r2SCAN+rVV10 run on N(ads) on bare Ru(0001), atomic adsorption, 0.99/nm² coverage finished: min. d(N–Ru), adsorbate N to surface Ru = 1.91 angstrom